Task: estimate the MACE-MPA-0 (machine-learned potential) result for an atomically thin sheet of silicon ditelluride.
Answer: lowest zone-center optical phonon frequency (negative if imaginary) 81.69 1/cm

Task: estimate the PBE result for CuAl2 (space group Fm-3m) (on the lattice of PtAl2).
Answer: lowest zone-center optical phonon frequency (negative if imaginary) 217.8 1/cm